Simulation summary

[rev-vdW-DF2//r²SCAN+rVV10] Si(110) surface with H termination, reaction SiCl4(g) + H* → SiCl3* + HCl(g) (exchange with a surface group; the two bonds swap partners) at a surface Si atom, 1.25 nm² supercell (remark: not checked against measurements): activation barrier (from the adsorbed state) = 2.59 eV, transition-state energy (relative to the separated reactants) = 2.30 eV, reverse barrier (from the adsorbed products) = 1.86 eV, overall barrier (largest rise from any state to a later one, desorption included) = 2.59 eV
[rev-vdW-DF2//r²SCAN+rVV10] hydroxylated wz-ZnO(0001) with 5.6 bridging OH per nm², reaction O-H* + SiH(NMe2)3 → O-SiH(NMe2)2* + HNMe2 (first ligand exchange), 1.08 nm² supercell (remark: r2SCAN+rVV10 missed its lab check on barriers; a higher saddle may lie on the way; the polar slab has an unscreened field): activation barrier (from the adsorbed state) = 0.51 eV, transition-state energy (relative to the separated reactants) = -0.44 eV, reverse barrier (from the adsorbed products) = 0.20 eV, overall barrier (largest rise from any state to a later one, desorption included) = 0.88 eV
[RPBE//r²SCAN+rVV10] hydroxylated (101) face of α-cristobalite (SiO2) bearing 4.9 Q³ silanols per nm², etch step (*O)2HfF2 + HF(g) + H2O(g) → (*O)HfF3 + *OH + H2O(g) (HF breaking the Hf-O back bond, with H2O as the proton's relay; once the site has reacted with 1 HF; Hf in place of the reacting Si atom; the site also has a dative bond to *OH), cell area 1.63 nm² (remark: r2SCAN+rVV10 missed its lab check on barriers; a lower path may exist; the saddle may be that of another motion): activation barrier (from an intermediate) = 0.50 eV, transition-state energy (relative to the separated reactants) = -0.34 eV, reverse barrier (from an intermediate) = 0.32 eV, overall barrier (largest rise from any state to a later one, desorption included) = 0.70 eV
[RPBE//r²SCAN+rVV10] (2×1) Si0.5Ge0.5(100) with one hydrogen atom chemisorbed on each atom of the surface dimers, etch step (*Ge)2(*GeH)SiH + H2O(g) → (*Ge)(*GeH)SiH(OH) + *GeH (H2O breaking the Si-Ge back bond), site: Si, initial bonds: H 1.49 Å, Ge 2.38 Å, Ge 2.39 Å, Ge 2.45 Å, bond broken: 2.39 Å, cell area: 1.22 nm² (remark: r2SCAN+rVV10 missed its lab check on barriers; one random arrangement of the alloy): activation barrier (from the adsorbed state) = 1.41 eV, transition-state energy (relative to the separated reactants) = 1.53 eV, reverse barrier = 1.16 eV, overall barrier (largest rise from any state to a later one) = 1.53 eV
[r²SCAN+rVV10] Ti(0001) with 0.8 I/nm² on the terrace, etch step *TiI2 + *I → TiI3(g) (the Ti is an adatom, and takes I from the terrace), 1.19 nm² supercell (remark: not checked against measurements; a higher saddle may lie on the way; r2SCAN+rVV10's magnetism here may be an artefact): activation barrier = 0.08 eV
[RPBE//r²SCAN+rVV10] β-Si3N4(0001) slab capped with 6.0 OH/nm² and 6.0 NH/nm², etch step (*N)2(*NH)SiF + HF(g) → (*N)2SiF2···*NH2 (HF adding across the Si-N back bond (to *NH)), cell area 1.50 nm² (remark: r2SCAN+rVV10 missed its lab check on barriers; the surface is metastable, as it has a lower form): activation barrier (from the adsorbed state) = 1.35 eV, transition-state energy (relative to the separated reactants) = 1.27 eV, reverse barrier = 0.38 eV
[rev-vdW-DF2//r²SCAN+rVV10] amorphous Ta2O5 with 4.7 OH per nm², reaction O-H* + Hf(MeCp)2Me(OMe) → O-Hf(MeCp)2(OMe)* + CH4 (Hf(MeCp)2Me(OMe) = methoxo(methyl)bis(methylcyclopentadienyl)hafnium), 1.27 nm² cell (remark: r2SCAN+rVV10 missed its lab check on barriers; one patch of a glass that a learned potential made; the adsorbed molecule has a nearly broken bond; the slab has a lower form): activation barrier (from the adsorbed state) = 0.53 eV
[r²SCAN+rVV10] clean (110) surface of tungsten, reaction C5H14NSi* + NH3 → SiMe3(NMe2) + NH2* at a full inhibitor layer of (dimethylamino)trimethylsilane (bound by SiMe3(NMe2) → SiC5H14N* + ½ H2; 2.0 per nm²), surface cell area 1.48 nm² (remark: this method missed its lab check on layers' densities and losses; includes a rearrangement of the surface): activation barrier (from the adsorbed state) = 1.09 eV
[RPBE//r²SCAN+rVV10] hydrogen-passivated (2×1) reconstruction of the silicon (001) surface, outside the reaction site, reaction Cl* + H* → HCl(g) (recombinative desorption) at the two atoms of one dimer (Si-Cl and C-H), 2.36 nm² supercell (remark: r2SCAN+rVV10 missed its lab check on barriers; a lower path may exist): activation barrier = 2.68 eV, reverse barrier (from the adsorbed products) = 0.04 eV, overall barrier (largest rise from any state to a later one, desorption included) = 2.70 eV
[rev-vdW-DF2//r²SCAN+rVV10] a-Al2O3 with chemisorbed Mo(NMe2)3 (OH: 7.2 nm⁻², bound through O, formed from Mo(NMe2)4 + O-H* with HNMe2 released), reaction Mo(NMe2)3* + H2 → MoH(NMe2)2* + HNMe2, surface cell area 1.11 nm² (remark: not checked against measurements; a spin crossing wasn't calculated; a structure isn't fully relaxed; its electronic state is in doubt; one patch of a glass that a learned potential made; the path was followed in a higher electronic state; the precursor's own reaction is doubtful; the slab has a lower form): activation barrier (from the adsorbed state) = 0.57 eV
[RPBE//r²SCAN+rVV10] TiN (100), bare, reaction IMe → C5H7N2* + H* (by C-H scission, with the H going to the surface's N; IMe = 1,3-dimethylimidazol-2-ylidene), surface cell area 1.16 nm² (remark: r2SCAN+rVV10 missed its lab check on barriers): activation barrier (from the adsorbed state) = 1.09 eV, transition-state energy (relative to the separated reactants) = 0.88 eV
[optB88-vdW//r²SCAN+rVV10] a-HfO2 (6.7 OH/nm²), reaction C3H9OSi* + H* → C3H10OSi at a full inhibitor layer of hexamethyldisilazane (bound by SiMe3(NHSiMe3) + H* → SiC3H9* + SiC3H11N; 2.5 per nm²), surface cell area 1.19 nm² (remark: r2SCAN+rVV10 missed its lab check on layers' densities and losses; one patch of a glass that a learned potential made): activation barrier = 0.74 eV, reaction energy (to the adsorbed products) = 0.72 eV, reaction energy (to the separated products) = 2.25 eV, desorption energy of the gaseous product = 1.53 eV
[r²SCAN+rVV10] hydroxylated monoclinic ZrO2(-111), with 4.5 bridging OH per nm², reaction O-H* + O-Zr(NMe2)3* → (O)2Zr(NMe2)2* + HNMe2 (later ligand exchange; following O-H* + Zr(NMe2)4 → O-Zr(NMe2)3* + HNMe2; the grafted Zr is bonded to two O of the surface), 1.33 nm² cell (remark: this method missed its lab check on barriers): activation barrier = 1.20 eV, reverse barrier (from the adsorbed products) = 0.58 eV